Computed values

crystal  case  theory  remark  atom-to-atom spread (1σ) of the initial-state O 1s shift [eV]  most negative O 1s core-level binding-energy shift from the average (initial-state approximation) [eV]  maximum initial-state O 1s binding-energy shift relative to the mean over these atoms [eV]
In-Ga-Zn oxide (amorphous, 3:1:1 metal atomic ratio)  98 O atoms, defect-free quenched configuration #6  DFT-r2SCAN  not checked against measurements; a learned potential made the glass  0.29  -0.77  0.77